Calculated properties

[HSE06 on r²SCAN geometries] amorphous InGaZnO4 of low density (5.24 g/cm³), Zn atom (bonded to 4 O at 1.90 to 2.06 Å), defect-free, quenched sample 3 (remark: such values missed their lab check; a learned potential made the glass): quadrupole coupling C_Q of ⁶⁷Zn = 13.7 MHz